Calculated properties

* Rh2CrSn (I4/mmm), (112) surface, ending in Rh2CrSn over Rh2CrSn: r²SCAN mean tensile surface stress (τ_11 + τ_22)/2 2.3 N/m
* anti-bixbyite Mg3P2, P vacancy (V(P)), site 8a at 0 0 0: r2SCAN with HSE06 band edges number of unpaired spins in charge state +3 0.00, number of unpaired spins in charge state +2 1, number of unpaired spins in charge state +1 0.00, number of unpaired spins in charge state 0 1
* ReCoCa2O6 (P21/c, no. 14): r2SCAN+U E_form -2.43 eV atom⁻¹
* beta-MoTe2, neutral Te vacancy (V(Te)), site 2e at 0.56 0.25 0.4, Te-rich: r2SCAN+rVV10 energy of formation 1.95 eV
* BeCd2O3 (110) (Cmc21, no. 36), O-terminated, with CdBeO beneath, from the bulk band edges: r²SCAN E_vac − E_CBM 5.15 eV
* zinc-blende ZnSe (F-43m), interstitial H: HSE charge-state transition level (+/-) referenced to the VBM 1.76 eV, charge-state transition level (+/-) under the CBM 0.65 eV
* X1-Y2SiO5 (100), O-terminated, with YO beneath, from the bulk band edges: r²SCAN E_vac − E_CBM 0.77 eV
* Sr4As2O (I4/mmm), (001) surface, ending in Sr over As, from the bulk band edges: r2SCAN+rVV10 valence band maximum below the vacuum level 3.57 eV
* Bi2Se2S (Pnma, no. 62), Se on the Bi site (Se(Bi)), site 4c at 0.34 0.25 0.96, in the growth that favours it most: r2SCAN+rVV10 with HSE06 band edges E_f(q = +1, E_F = E_VBM) 0.06 eV, E_f(q = 0, E_F = E_VBM) 1.10 eV, E_f(q = -1, E_F = E_VBM) 1.87 eV
* C (Fd-3m, no. 227), Mg–P complex (Mg(C)–P(C)): HSE association energy for Mg(C)[0] + P(C)[+] -> (Mg(C)-P(C))[+] (positive = bound) 1.59 eV, association energy for Mg(C)[-] + P(C)[+] -> (Mg(C)-P(C))[0] (positive = bound) 1.50 eV, association energy for Mg(C)[2-] + P(C)[+] -> (Mg(C)-P(C))[-] (positive = bound) 1.42 eV
* m-HfO2, Ca–F complex (Ca(Hf)–F(O)): HSE association energy for Ca(Hf)[2-] + F(O)[+] -> (Ca(Hf)-F(O))[-] (positive = bound) 1.02 eV
* As2SO6 (P21212), (001) surface, ending in 2 O over As2S, from the bulk band edges: HSE E_vac − E_CBM 2.07 eV
* ordered Hg0.5Zn0.5Se (I-42d, no. 122), Al-on-Zn substitution (Al(Zn)): r2SCAN+rVV10 with HSE06 band edges (remark: further charges may be stable) charge-state transition level (+/0) referenced to the VBM 1.00 eV, charge-state transition level (+/0) under the CBM 0.00 eV
* cubic Laves phase Al2Gd (100), terminated by half a layer of Al, with Gd beneath: r²SCAN WF 3.45 eV
* ScEr3K4O8 (R-3m, no. 166), Zr-on-Sc substitution (Zr(Sc)): r2SCAN with HSE06 band edges (remark: further charges may be stable) full width at half maximum of the emission band at 300 K for hole capture at charge 0 0.67 eV
* PtDySb (110) (F-43m, no. 216), PtDySb-terminated, with PtDySb beneath: r²SCAN WF 3.64 eV
* GaScMgO4 (Imma, no. 74), Sc vacancy (V(Sc)): HSE charge-state transition level (2-/3-) referenced to the VBM 2.28 eV, charge-state transition level (2-/3-) under the CBM 2.50 eV
* stannite-type SnCdCu2Te4, Cd vacancy (V(Cd)), in the growth that favours it most: r2SCAN+rVV10 with HSE06 band edges (remark: further charges may be stable) E_f(q = 0, E_F = E_VBM) 1.33 eV, E_f(q = -1, E_F = E_VBM) 1.37 eV, E_f(q = -2, E_F = E_VBM) 1.51 eV
* GaHf2 (I4/mcm, no. 140), isolated Pt solute atom: r²SCAN (remark: it replaces Ga; with a chemical potential of -1.4 eV for the replaced atom) solution energy relative to the elemental solute -2.12 eV
* TlNdP2S7 (P21/c), (110) surface, ending in S over TlS: r2SCAN+rVV10 surface energy γ 0.31 J m⁻²
* 1T-SnS2, Al-on-Sn substitution (Al(Sn)), in the growth that favours it most: r2SCAN+rVV10 with HSE06 band edges formation energy (E_F = E_g/2) 0.77 eV
* ordered Ge0.25Si0.75 (P-4m2, no. 115), P-on-Ge substitution (P(Ge)), in the growth that favours it most: r2SCAN with HSE06 band edges (remark: further charges may be stable) E_f(q = +1, E_F = E_VBM) -0.21 eV, E_f(q = 0, E_F = E_VBM) 0.69 eV
* rhombohedral Bi2Te3 (R-3m, no. 166), Te on the Bi site (Te(Bi)), in the growth that favours it most: r2SCAN+rVV10 with HSE06 band edges formation energy (E_F = E_g/2) 0.57 eV
* zircon-type ScVO4 (I41/amd), interstitial H, in the growth that favours it most: r2SCAN with HSE06 band edges (remark: further charges may be stable) E_f(q = +1, E_F = E_VBM) -1.99 eV, E_f(q = 0, E_F = E_VBM) 1.17 eV, E_f(q = -1, E_F = E_VBM) 6.10 eV